According to HSE06+SOC, In0.8125Ga0.1875As0.6875P0.3125/In0.875Ga0.125As0.4375P0.5625 on InP(001) has an electron barrier from the first layer into the second layer of 0.079 eV, a hole barrier from the first layer into the second layer of 0.131 eV, a calculated band gap of the first layer of 0.728 eV and a calculated band gap of the second layer of 0.939 eV.

At the HSE06+SOC level, InAs0.1875P0.6875Sb0.125/AlP0.125Sb0.875 on InAs0.8125P0.1875(001) shows an electron barrier from the first layer into the second layer of 0.984 eV, a hole barrier from the first layer into the second layer of -0.242 eV, a calculated band gap of the first layer of 0.689 eV and a calculated band gap of the second layer of 1.432 eV.

According to HSE06+SOC, the interface of Al₀.₁₈₇₅Ga₀.₈₁₂₅P with In₀.₂₅Al₀.₀₆₂₅Ga₀.₆₈₇₅P on GaP(001) has an electron barrier from the first layer into the second layer of -0.024 eV, a hole barrier from the first layer into the second layer of -0.196 eV, a calculated band gap of the first layer of 2.233 eV and a calculated band gap of the second layer of 2.013 eV.

According to HSE06+SOC, AlP/Al0.625Ga0.375As0.5P0.5 on AlP(001) has an electron barrier from the first layer into the second layer of 0.257 eV, a hole barrier from the first layer into the second layer of -0.614 eV, a calculated band gap of the first layer of 2.250 eV and a calculated band gap of the second layer of 1.893 eV.

At the HSE06+SOC level, the interface of In₀.₂₅Al₀.₂₅Ga₀.₅As with In₀.₆₂₅Al₀.₃₇₅P on GaAs₀.₈₁₂₅Sb₀.₁₈₇₅(110) shows an electron barrier from the first layer into the second layer of 0.321 eV, a hole barrier from the first layer into the second layer of 0.579 eV, a calculated band gap of the first layer of 1.337 eV and a calculated band gap of the second layer of 2.237 eV.

At the HSE06+SOC level, the interface of Al₀.₃₁₂₅Ga₀.₆₈₇₅Sb with Al₀.₇₅Ga₀.₂₅Sb on InAs(001) shows an electron barrier from the first layer into the second layer of 0.122 eV, a hole barrier from the first layer into the second layer of 0.195 eV, a calculated band gap of the first layer of 0.996 eV and a calculated band gap of the second layer of 1.313 eV.

According to HSE06+SOC, GaN/AlN on Al0.875Ga0.125N(0001) has an electron barrier from the first layer into the second layer of 1.402 eV, a calculated band gap of the first layer of 3.318 eV and a calculated band gap of the second layer of 5.566 eV. Experimentally, the interface of AlN with GaN has a conduction band offset of 1.45 eV (in size, (0001) face, AlN on GaN(0001), photoemission).

According to HSE06+SOC, the interface of In₀.₈₁₂₅Ga₀.₁₈₇₅As₀.₀₆₂₅P₀.₉₃₇₅ with In₀.₁₂₅Al₀.₈₇₅As on GaP₀.₅Sb₀.₅(001) has an electron barrier from the first layer into the second layer of 0.369 eV, a hole barrier from the first layer into the second layer of 0.030 eV, a calculated band gap of the first layer of 1.467 eV and a calculated band gap of the second layer of 1.866 eV.

At the a dielectric-dependent hybrid+SOC level, the interface of β-AlGaO₃ with β-Al₀.₂₅Ga₁.₇₅O₃ on β-AlGaO₃(001) shows an electron barrier from the first layer into the second layer of -0.786 eV, a calculated band gap of the first layer of 6.349 eV and a calculated band gap of the second layer of 5.453 eV.

At the HSE06+SOC level, GaAs0.4375P0.125Sb0.4375/InP on InP(001) shows an electron barrier from the first layer into the second layer of -0.164 eV, a hole barrier from the first layer into the second layer of 0.786 eV, a calculated band gap of the first layer of 0.762 eV and a calculated band gap of the second layer of 1.384 eV.

According to HSE06+SOC, the interface of Al₀.₁₈₇₅Ga₀.₈₁₂₅As₀.₄₃₇₅P₀.₅₆₂₅ with AlP on GaP₀.₉₃₇₅Sb₀.₀₆₂₅(001) has an electron barrier from the first layer into the second layer of -0.527 eV, a hole barrier from the first layer into the second layer of 0.804 eV, a calculated band gap of the first layer of 1.950 eV and a calculated band gap of the second layer of 2.227 eV.

According to a dielectric-dependent hybrid+SOC, the interface of Ba₀.₅Sr₀.₅Ti₀.₅Ge₀.₅O₃ with K₀.₅Ag₀.₅TaO₃ on SrTiO₃(001) (remark: this method failed a lab check: barrier for electrons) has an electron barrier from the first layer into the second layer of -0.936 eV.

At the a dielectric-dependent hybrid+SOC level, the interface of SrZrO₃ with CaZrO₃ on LaInO₃(001) (remark: this method failed a lab check: barrier for electrons) shows an electron barrier from the first layer into the second layer of 0.133 eV.

According to HSE06+SOC, AlAs0.5Sb0.5/In0.6875Al0.3125As on InP(001) has an electron barrier from the first layer into the second layer of -0.656 eV, a hole barrier from the first layer into the second layer of 0.093 eV, a calculated band gap of the first layer of 1.566 eV and a calculated band gap of the second layer of 1.003 eV.

At the a dielectric-dependent hybrid+SOC level, the interface of β-Al₀.₅In₀.₂₅Ga₁.₂₅O₃ with β-Al₀.₇₅Ga₁.₂₅O₃ on β-Al₀.₅In₀.₂₅Ga₁.₂₅O₃(010) shows an electron barrier from the first layer into the second layer of 0.512 eV, a calculated band gap of the first layer of 5.135 eV and a calculated band gap of the second layer of 5.718 eV.

According to a dielectric-dependent hybrid+SOC, the interface of Ba₀.₅Pb₀.₅Zr₀.₅Ge₀.₅O₃ with La₀.₅Y₀.₅InO₃ on La₀.₅Y₀.₅InO₃(001) (remark: this method failed a lab check: barrier for electrons) has an electron barrier from the first layer into the second layer of 0.081 eV.